At the rev-vdW-DF2 level, NH2NH adsorbed on the Mo(110) surface precovered with 10.7 × 10^14 O atoms/cm² (simulation cell of 1.12 nm² in the surface plane) (remark: the layer has a lower arrangement that the search missed) shows a Bader net charge Q_ads of -0.31 e, a work function shift upon adsorption of -0.79 eV and a maximum harmonic vibrational wavenumber of the adsorbate of 3353 1/cm.
At the rev-vdW-DF2 level, RuCl2(CO) adsorbed on Ru(0001) precovered with 4.9 I per nm² (1.02 nm² cell) shows a Bader net charge Q_ads of -0.60 e, a work function shift upon adsorption of 0.55 eV and a maximum harmonic vibrational wavenumber of the adsorbate of 1952 1/cm.
According to rev-vdW-DF2, CHCHCO adsorbed on Rh(111) has a Bader net charge Q_ads of -0.61 e, a work function change upon adsorption at one adsorbate per 1.01 nm² of -0.26 eV and a maximum harmonic vibrational wavenumber of the adsorbate of 3019 1/cm.
At the r2SCAN+rVV10 level, Si(nPr)Cl3 adsorbed on Si(100)-(2×1), with one H on each dimer atom (coverage 0.85 per nm², intact) shows a sum of the net atomic Bader charges over the adsorbate of -0.01 e and a change in vacuum level on adsorption of 0.17 eV.
According to r2SCAN+rVV10, benzene adsorbed on α-cristobalite SiO2(101) with 2.4 OSiMe3 and 2.4 OH per nm² (molecularly adsorbed at 0.61 per nm²) (remark: one of several forms of this termination) has a sum of the net atomic Bader charges over the adsorbate of 0.01 e and a change in vacuum level on adsorption of 0.01 eV.
At the r2SCAN+rVV10 level, adsorbed GeCl4 on a bare α-Al2O3 (0001) surface (molecularly adsorbed at 0.73 per nm²) (remark: at best metastable, as a reacted form is lower in r2SCAN+rVV10) shows a sum of the net atomic Bader charges over the adsorbate of -0.01 e and a change in vacuum level on adsorption of -0.55 eV.
According to rev-vdW-DF2, Ir(acac)3 adsorbed on Si-precovered Ir(111) (7.4 Si/nm²) (1.61 nm² cell, acac: acetylacetonate) has a Bader net charge Q_ads of -1.33 e, a work function shift upon adsorption of -0.84 eV and a maximum harmonic vibrational wavenumber of the adsorbate of 3107 1/cm.
At the r2SCAN+rVV10 level, EtI adsorbed on bare RuO2(110) (coverage 0.85 per nm², intact) (remark: the slab's magnetism is unchecked; the slab's magnetism is probably much exaggerated) shows a sum of the net atomic Bader charges over the adsorbate of 0.27 e, a Δφ upon adsorption of -0.87 eV and a size of the Hirshfeld-partitioned spin moment on the adsorbed species of 0.00 μB.